{"formula": "LaY2Li2Ag", "sg": "I4mm", "xc": "DFT (PBEsol)", "density of states within about 0.4 eV of the Fermi level [states/eV per atom]": 1.145, "energy of mixing from LaY2Ag3 and LaY2Li3 in the P4/mmm structure [meV/atom]": -18.51}
{"formula": "ordered Sr₀.₅Ca₀.₅Ga₂", "sg": "F4̄3m", "xc": "DFT-LDA", "density of states within about 0.4 eV of the Fermi level [states/eV per atom]": 0.468}
{"formula": "CoInAuNi₅", "sg": "Immm", "xc": "DFT (PBEsol)", "density of states within about 0.4 eV of the Fermi level [states/eV per atom]": 1.184, "spin polarisation near the Fermi level [%]": -53.21, "largest spin moment on one atom [μB]": 1.850, "energy of mixing from Ni5AuIn2 and Ni5AuCo2 in the I4/mmm structure [meV/atom]": 55.01}
{"formula": "V5Pd", "sg": "C2/m", "xc": "DFT (r2SCAN)", "density of states within about 0.4 eV of the Fermi level [states/eV per atom]": 0.978}